We ran r2SCAN+rVV10 on the etch step (*O)3Si(OH) + H2O(g) → (*O)2Si(OH)2 + *OH (H2O breaking the Si-O back bond) on amorphous SiO2 with 2.1 OSiMe3 and 2.1 OH per nm² (at the Si that starts bonded to O at 1.60, O at 1.61, O at 1.62 and O at 1.65 Å, whose 1.65 Å bond breaks, 1.45 nm² cell) (remark: one patch of a glass that a learned potential made; one site of one small amorphous model) and found that its product Si-O bond length (new bond) is 1.62 angstrom and its product O-H bond length (new bond) is 0.98 angstrom.